We ran ωB97M-V//ωB97X-D3(BJ) on the gas-phase dissociative ionization e⁻ + Hf(NMe2)3(O2CH) → Hf(NMe2)3⁺ + O2CH + 2 e⁻ (remark: not checked against measurements) and found that its 0 K thermochemical limit for the reaction is 11.28 eV.